DFT results

Crystal & Symmetry & System & Functional & Result \\
\hline
Pt₅Sn₂ & P4/mmm, no. 123 & gold substitutional on platinum (Au_Pt) (12-fold site), 1 in 20 & DFT (r2SCAN) & substitution energy 0.61 eV \\
K₃InBr₄ & I4/mmm, no. 139 & neutral vacancy on the bromine sublattice (V_Br) (next to 1 In and 5 K), 32-atom cell & hybrid DFT (HSE06) & mean outward shift of the defect site's first shell of neighbours -0.044 Å; largest shift of a host atom 0.548 Å \\